DFT results

When one H2 molecule in non-crystalline Y2Si2O7 (at one cell's bottleneck, in a ring of 2 Y, 3 Si and 5 O atoms, centred 1.72 Å from the nearest atom of the undisturbed glass, closest contact H to O 2.18 Å, at the transition state) is calculated with r2SCAN+rVV10 (remark: a learned potential made the glass), the net molecular charge (Bader) is -0.02 e, the length of the intramolecular bond (r_intra) is 0.738 Å, the maximum displacement magnitude among the glass matrix atoms is 0.52 Å and the glass deformation energy E_def is 0.38 eV.
We ran r2SCAN+rVV10 on one N2 molecule in amorphous SnO2 (at one cell's bottleneck, in a ring of 5 Sn and 5 O atoms, centred 1.64 Å from the nearest atom of the undisturbed glass, closest contact N to O 2.26 Å, at the transition state) (remark: a learned potential made the glass; bonds of the glass change; for the intact gas, which may also react with the glass) and found that its net molecular charge (Bader) is -0.11 e, its length of the intramolecular bond (r_intra) is 1.121 Å, its maximum displacement magnitude among the glass matrix atoms is 1.87 Å, its glass deformation energy E_def is 2.85 eV and its host distortion energy retained after the gas is removed is 1.06 eV.
When one H2 molecule in non-crystalline Y2O3 (at one cell's bottleneck, in a ring of 4 Y and 4 O atoms, centred 1 Å from the nearest atom of the undisturbed glass, closest contact H to O 1.61 Å, at the transition state) is calculated with r2SCAN+rVV10 (remark: a learned potential made the glass; bonds of the glass change; for the intact gas, which may also react with the glass), the net molecular charge (Bader) is -0.08 e, the length of the intramolecular bond (r_intra) is 0.770 Å, the maximum displacement magnitude among the glass matrix atoms is 1.15 Å and the glass deformation energy E_def is 0.62 eV.
We ran r2SCAN+rVV10 on one triplet O2 molecule in amorphous Al2O3 (at one cell's lowest site, centred 1.65 Å from the nearest atom of the undisturbed glass, closest contact O to Al 2.55 Å, at rest) (remark: a learned potential made the glass; bonds of the glass change; the search can miss sites where the gas takes an electron or reacts) and found that its net molecular charge (Bader) is -0.13 e, its proportion of the isolated molecule's spin that remains localised on it is 0.95, its length of the intramolecular bond (r_intra) is 1.229 Å, its maximum displacement magnitude among the glass matrix atoms is 1.46 Å, its glass deformation energy E_def is 0.32 eV and its host distortion energy retained after the gas is removed is 0.27 eV.
When one N2 molecule in non-crystalline Zr2Al2O7 (at one cell's lowest site, centred 1.81 Å from the nearest atom of the undisturbed glass, closest contact N to O 2.40 Å, at rest) is calculated with r2SCAN+rVV10 (remark: a learned potential made the glass; bonds of the glass change; for the intact gas, which may also react with the glass), the net molecular charge (Bader) is -0.14 e, the length of the intramolecular bond (r_intra) is 1.116 Å, the maximum displacement magnitude among the glass matrix atoms is 0.94 Å and the glass deformation energy E_def is 0.62 eV.
When one CO2 molecule in amorphous TiSi2O6 (at one cell's lowest site, centred 3.05 Å from the nearest atom of the undisturbed glass, closest contact O to O 3.04 Å, at rest) is calculated with r2SCAN+rVV10 (remark: a learned potential made the glass; for the intact gas, which may also react with the glass), the net molecular charge (Bader) is -0.02 e, the maximum bond length in the molecule is 1.169 Å, the maximum displacement magnitude among the glass matrix atoms is 0.05 Å and the glass deformation energy E_def is 0.01 eV.
We ran r2SCAN+rVV10 on one triplet O2 molecule in amorphous SiOₓ with x = 1.75 (modelled as Si40O70) (at one cell's bottleneck, in a ring of 7 Si and 6 O atoms, centred 2.34 Å from the nearest atom of the undisturbed glass, closest contact O to O 2.63 Å, at the transition state) (remark: the glass is a bond-switching model; the search can miss sites where the gas takes an electron or reacts) and found that its net molecular charge (Bader) is -0.03 e, its proportion of the isolated molecule's spin that remains localised on it is 0.98, its length of the intramolecular bond (r_intra) is 1.225 Å, its maximum displacement magnitude among the glass matrix atoms is 0.23 Å and its glass deformation energy E_def is 0.12 eV.
When one H2O molecule in non-crystalline LaAlO3 (at one cell's lowest site, centred 2.27 Å from the nearest atom of the undisturbed glass, closest contact H to O 1.53 Å, at rest) is calculated with r2SCAN+rVV10 (remark: a learned potential made the glass; for the intact gas, which may also react with the glass), the net molecular charge (Bader) is -0.07 e, the maximum bond length in the molecule is 1.016 Å, the maximum displacement magnitude among the glass matrix atoms is 0.41 Å and the glass deformation energy E_def is 0.52 eV.